H_i close to the Ge(001)–GeO2 boundary, 0.3 Å inside a-GeO2 from interface 1, coordinated by 1 O (q = +1) or 1 Ge (q = -1) by TASK (remark: one site in one model; one charge is only metastable; includes a wider rearrangement of the stack; the H stays a proton, with its electrons on the stack's own atoms; not converged with the cell's size; the same calculation in HSE06 missed its lab check) -> thermodynamic charge-state transition energy (+1/0) from the top of the germanium valence band 1.61 eV, thermodynamic charge-state transition energy (0/-1) from the top of the germanium valence band -0.96 eV